Calculated properties

An In atom (bonded to 6 O; to 5 O without the defect; 3.66 Å from the defect) at an O vacancy (charge +2; the missing O was bonded to 1 In, 2 Ga and 1 Zn; nearest metals In at 2.4 Å, Ga at 2.5 Å, Zn at 2.5 Å, Ga at 2.7 Å and Ga at 3.3 Å) in underdense amorphous InGaZnO4 of density 5.53 g/cm³ was studied in r²SCAN (remark: not checked against measurements; a learned potential made the glass; without the cell's charged background, about 0.2 eV higher per unit of positive charge; with the core hole its sign may differ), where its initial-state indium 1s core-electron binding energy minus its mean value in the film without defects equals 0.01 eV and its change in the atom's initial-state In 1s binding energy on introducing the defect equals 0.14 eV.